Simulation summary

[r2SCAN] diamond cubic Si (Fd-3m), N on Si's site, charge +1: d(N–Si) for the 4 closest Si atoms = 2.03 Å, radial force constant k_r between N and each of its 4 nearest Si neighbours = 1.6 eV/Å²